DFT results

When VAlInF$_{6}$ (No. 149) is calculated with r2SCAN+U, the band gap pressure coefficient is 120 meV/GPa, the calculated band gap volume deformation potential is -4.73 eV, the calculated slope of the minimum direct gap vs. ln(V/V$_{0}$) is -4.88 eV, the slope of ln(magnetic moment) vs. ln(volume) is 0.00 and the bulk modulus is 39.4 GPa.

We ran r2SCAN meta-GGA on RbZn(HSeO3)2Cl (P2/c) and found that its band gap pressure coefficient is -9.3 meV/GPa, its calculated band gap volume deformation potential is 0.23 eV, its calculated slope of the minimum direct gap vs. ln(V/V$_{0}$) is 0.24 eV and its bulk modulus is 24.2 GPa.

When Bi$_{6}$ZnO$_{15}$P$_{2}$ (No. 5) is calculated with r2SCAN meta-GGA, the band gap pressure coefficient is 63.6 meV/GPa, the calculated band gap volume deformation potential is -3.69 eV, the calculated slope of the minimum direct gap vs. ln(V/V$_{0}$) is -3.81 eV and the bulk modulus is 58.0 GPa.

We ran r2SCAN meta-GGA on AlLi$_{3}$As$_{2}$ (No. 72) and found that its band gap pressure coefficient is -33.2 meV/GPa, its calculated band gap volume deformation potential is 1.19 eV, its calculated slope of the minimum direct gap vs. ln(V/V$_{0}$) is 0.05 eV and its bulk modulus is 35.9 GPa.

When HfMg$_{2}$S$_{4}$ (No. 91) is calculated with r2SCAN meta-GGA, the band gap pressure coefficient is -18.1 meV/GPa, the calculated band gap volume deformation potential is 1.31 eV, the calculated slope of the minimum direct gap vs. ln(V/V$_{0}$) is 1.31 eV and the bulk modulus is 72.6 GPa.

We ran r2SCAN+rVV10 on Ba3Sn2P4 (P21/c) and found that its band gap pressure coefficient is -17.8 meV/GPa, its calculated band gap volume deformation potential is 0.76 eV, its calculated slope of the minimum direct gap vs. ln(V/V$_{0}$) is 0.85 eV and its bulk modulus is 42.9 GPa.

When Al$_{7}$Te$_{10}$ (No. 155) is calculated with r2SCAN+rVV10, the band gap pressure coefficient is 50.7 meV/GPa, the calculated band gap volume deformation potential is -1.19 eV, the calculated slope of the minimum direct gap vs. ln(V/V$_{0}$) is -1.77 eV and the bulk modulus is 23.5 GPa.

When KBH4 (P42/nmc) is calculated with r2SCAN meta-GGA, the band gap pressure coefficient is -84.9 meV/GPa, the calculated band gap volume deformation potential is 1.41 eV, the calculated slope of the minimum direct gap vs. ln(V/V$_{0}$) is 0.97 eV and the bulk modulus is 16.6 GPa.

When LaCaAsTe (No. 160) is calculated with r2SCAN+rVV10, the band gap pressure coefficient is -47.5 meV/GPa, the calculated band gap volume deformation potential is 2.50 eV, the calculated slope of the minimum direct gap vs. ln(V/V$_{0}$) is 2.00 eV and the bulk modulus is 52.6 GPa.

We ran r2SCAN meta-GGA on IrCa$_{3}$O$_{6}$ (No. 148) and found that its band gap pressure coefficient is -2.6 meV/GPa, its calculated band gap volume deformation potential is 0.30 eV, its calculated slope of the minimum direct gap vs. ln(V/V$_{0}$) is 0.33 eV, its slope of ln(magnetic moment) vs. ln(volume) is 0.09 and its bulk modulus is 115 GPa.

We ran r2SCAN+rVV10 on CdS (No. 186) and found that its band gap pressure coefficient is 36.0 meV/GPa, its calculated band gap volume deformation potential is -2.27 eV, its calculated slope of the minimum direct gap vs. ln(V/V$_{0}$) is -2.27 eV and its bulk modulus is 63.1 GPa. Experiment gives CdS (wurtzite, P63mc) a pressure slope of the gap of 45 meV/GPa (direct gap) and a bulk modulus of 62 GPa (298 K).

When BiCaSe$_{2}$F (No. 129) is calculated with r2SCAN+rVV10, the band gap pressure coefficient is -33.0 meV/GPa, the calculated band gap volume deformation potential is 1.83 eV, the calculated slope of the minimum direct gap vs. ln(V/V$_{0}$) is 1.94 eV and the bulk modulus is 55.5 GPa.

We ran r2SCAN meta-GGA on Sr$_{5}$P$_{3}$O$_{12}$Br (No. 176) and found that its band gap pressure coefficient is 66.0 meV/GPa, its calculated band gap volume deformation potential is -4.65 eV, its calculated slope of the minimum direct gap vs. ln(V/V$_{0}$) is -5.13 eV and its bulk modulus is 70.4 GPa.

We ran r2SCAN meta-GGA on InMg$_{2}$AgS$_{4}$ (No. 121) and found that its band gap pressure coefficient is 48.1 meV/GPa, its calculated band gap volume deformation potential is -2.85 eV, its calculated slope of the minimum direct gap vs. ln(V/V$_{0}$) is -2.85 eV and its bulk modulus is 59.2 GPa.

When MnTe$_{6}$O$_{13}$ (No. 148) is calculated with r2SCAN+U, the band gap pressure coefficient is -27.6 meV/GPa, the calculated band gap volume deformation potential is 1.16 eV, the calculated slope of the minimum direct gap vs. ln(V/V$_{0}$) is 1.13 eV, the slope of ln(magnetic moment) vs. ln(volume) is 0.04 and the bulk modulus is 42.0 GPa.

We ran r2SCAN+rVV10 on 3R-ZrCl2 (R3m) and found that its band gap pressure coefficient is -9.7 meV/GPa, its calculated band gap volume deformation potential is 0.31 eV, its calculated slope of the minimum direct gap vs. ln(V/V$_{0}$) is 0.06 eV and its bulk modulus is 31.6 GPa.

When β-LiVO$_{5}$P is calculated with r2SCAN+U, the band gap pressure coefficient is -26.6 meV/GPa, the calculated band gap volume deformation potential is 2.77 eV, the calculated slope of the minimum direct gap vs. ln(V/V$_{0}$) is 2.78 eV, the slope of ln(magnetic moment) vs. ln(volume) is 0.22 and the bulk modulus is 104 GPa.

When GaLiI$_{3}$ (No. 11) is calculated with r2SCAN+rVV10, the band gap pressure coefficient is -29.5 meV/GPa, the calculated band gap volume deformation potential is 0.45 eV, the calculated slope of the minimum direct gap vs. ln(V/V$_{0}$) is 0.80 eV and the bulk modulus is 15.3 GPa.

We ran r2SCAN+rVV10 on Ag$_{2}$Y$_{2}$Te$_{3}$Se (No. 8) and found that its band gap pressure coefficient is -18.7 meV/GPa, its calculated band gap volume deformation potential is 0.94 eV, its calculated slope of the minimum direct gap vs. ln(V/V$_{0}$) is 0.94 eV and its bulk modulus is 50.5 GPa.

When CuYb$_{2}$Ge$_{4}$O$_{12}$ (No. 2) is calculated with r2SCAN meta-GGA, the band gap pressure coefficient is -6.4 meV/GPa, the calculated band gap volume deformation potential is 0.57 eV, the calculated slope of the minimum direct gap vs. ln(V/V$_{0}$) is 0.51 eV, the slope of ln(magnetic moment) vs. ln(volume) is 0.00 and the bulk modulus is 89.1 GPa.

We ran r2SCAN meta-GGA on HgMgS$_{2}$ (No. 122) and found that its band gap pressure coefficient is 50.0 meV/GPa, its calculated band gap volume deformation potential is -2.95 eV, its calculated slope of the minimum direct gap vs. ln(V/V$_{0}$) is -2.95 eV and its bulk modulus is 58.9 GPa.

When Nb$_{2}$Sr$_{2}$O$_{7}$ (No. 12) is calculated with r2SCAN meta-GGA, the band gap pressure coefficient is 18.6 meV/GPa, the calculated band gap volume deformation potential is -1.49 eV, the calculated slope of the minimum direct gap vs. ln(V/V$_{0}$) is -1.98 eV and the bulk modulus is 80.3 GPa.

When SrCu$_{2}$Te$_{2}$O$_{6}$Cl$_{2}$ (No. 4) is calculated with r2SCAN meta-GGA, the band gap pressure coefficient is -30.0 meV/GPa, the calculated band gap volume deformation potential is 1.52 eV, the calculated slope of the minimum direct gap vs. ln(V/V$_{0}$) is 1.80 eV, the slope of ln(magnetic moment) vs. ln(volume) is 0.09 and the bulk modulus is 50.6 GPa.

We ran r2SCAN+rVV10 on In$_{2}$Zn$_{2}$S$_{5}$ (No. 186) and found that its band gap pressure coefficient is 95.5 meV/GPa, its calculated band gap volume deformation potential is -6.00 eV, its calculated slope of the minimum direct gap vs. ln(V/V$_{0}$) is -6.00 eV and its bulk modulus is 62.8 GPa.